DFT results

InAl3GaSb5 (space group Cm) / GW (G0W0@r2SCAN) / median optical transition energy: 4.228 eV
Rh3CoAs4P4 (space group P1, No. 1) / DFT-HSE06 / median optical transition energy: 3.932 eV / ΔE_mix vs. P21/c RhAsP and P21/c CoAsP: 15.71 meV atom⁻¹
B1 cadmium oxide / r2SCAN+D4 / median optical transition energy: 5.817 eV
Hg3BeS4 (space group P-43m, No. 215) / SCAN / median optical transition energy: 4.581 eV